Calculated properties

monoclinic zirconium dioxide, complex of an Al atom occupying a Zr lattice site and a vacant O site (AlZr–VO), charge +2, spin 1/2, on the O site with 3 Zr at a mean 2.09 Å, about C1 symmetry, nucleus: Zr with 6 O at 2.02 to 2.22 Å, 2.15 Å from the atom with the most spin
functional: r2SCAN on HSE06 geometries
remark: the isotropic part is numerically unsure by about 3 MHz; the isotropic part lacks core polarization; in a test radical the isotropic part was over 25% off the all-electron value
a_iso(⁹¹Zr): 13.5 MHz